With LDA on r²SCAN geometries, we obtain for 1/6[112̄](111) slip in TiAl (P4/mmm, no. 123) (ε_⊥ = −3% (tension positive), energies as enthalpies at the resulting constant normal stress) (remark: not checked against measurements) a unstable stacking fault energy (relaxed only along the normal) of 412 mJ/m² and a fault energy after the whole slip (relaxed only along the normal) of 166 mJ/m². Calculations on slip along [010] on the (001) plane of Cu₃Ge (Pmmn, no. 59) (slip between neighbouring atomic layers 1.48 Å apart, cell setting with b < c < a) with LDA on r²SCAN geometries (remark: not checked against measurements) yield a unstable stacking fault energy (relaxed only along the normal) of 1388 mJ/m².